Computed values

Task: estimate the HSE06 ΔSCF on r2SCAN geometries result for an O atom (neighbours Zn at 2.08 Å (which has 4 O), Ga at 2.13 Å (4 O), In at 2.16 Å (6 O), In at 2.17 Å (5 O); 2.52 Å from the defect) at interstitial H (charge -1; as H on metal; nearest metals Ga at 1.6 Å, Zn at 1.8 Å, Zn at 2.5 Å, Ga at 2.6 Å and Zn at 2.7 Å) in a-InGaZnO₄ (cooling rate 3 K/ps) (remark: not checked against measurements; a learned potential made the glass; usually not the lowest form at this charge; without the cell's charged background, about 0.2 eV higher per unit of positive charge).
Answer: core-level O 1s binding-energy shift (relative to its element's mean in the defect-free film) -0.61 eV

Q: What does hybrid DFT (HSE06) give for a pair made of N replacing O and N replacing O in quartz (silicon dioxide) (space group #154) (charge +1, spin 1/2, about C1 symmetry, nucleus: Si with 3 O at 1.58 to 1.61 Å and 1 N at 1.81 Å, 1.81 Å from the atom with the most spin) (remark: the isotropic part lacks core polarization)?
A: The isotropic ²⁹Si hyperfine coupling a is 13.3 MHz and the axial ²⁹Si hyperfine coupling b (A∥ = a + 2b) is -0.64 MHz.

Task: estimate the DFT (r2SCAN) result for a pair made of Te at a substitutional site and C at an interstitial site in elemental silicon (charge +2, C1 symmetry, local vibrational mode: the 2nd highest of 5).
Answer: isotope shift of the harmonic wavenumber (¹³C in place of ¹²C at the defect's C) -19.6 cm-1

Q: What does optB88-vdW//rev-vdW-DF2 give for AlH* → Al* + H* on Ru(0001) (remark: this method puts whole depositions too far uphill)?
A: The reaction energy (each species adsorbed separately) is -0.18 eV.

Q: What does harmonic transition-state theory on optB88-vdW//rev-vdW-DF2 give for NHNH_ad → 2 NH_ad on Mo(111) (remark: the same calculation in rev-vdW-DF2 missed its lab check on barriers)?
A: The log10 of the forward rate constant in s⁻¹ (200 °C) is 11.1, the log10 of the forward rate constant in s⁻¹ (300 °C) is 11.4, the log10 of the forward rate constant in s⁻¹ (400 °C) is 11.7, the log10 of the backward rate constant in s⁻¹ (300 °C, per site at unit coverages) is -6.9 and the log10 of the reaction probability per collision from the gas (300 °C) is 0.0.

Q: What does r2SCAN+rVV10 give for a free-standing (011) slab of polar orthorhombic (Pca21) HfO₂ with 8 cation layers (polar axis [001], 3 added O (peroxo) per side per 37 Å² cell) (remark: not checked against measurements)?
A: The effective coordination number in cation layer 1 (counted from the polarization's positive face) is 6.9, the effective coordination number in cation layer 2 (counted from the polarization's positive face) is 6.9, the effective coordination number in cation layer 3 (counted from the polarization's positive face) is 6.4, the effective coordination number in cation layer 4 (counted from the polarization's positive face) is 6.5, the effective coordination number in cation layer 5 (counted from the polarization's positive face) is 6.4 and the effective coordination number in cation layer 6 (counted from the polarization's positive face) is 6.4.

Q: What does LAK + defect scattering theory give for Mg replacing Al in niobium trialuminide (space group #139) (Al site (2b) in the TiAl3-type structure) (remark: not checked against measurements; only the initial slope, as a whole at.% may add far less; may not be converged with the cell's size)?
A: The residual resistivity in the dilute limit (averaged over directions) is 19.3 μΩ cm per at.%.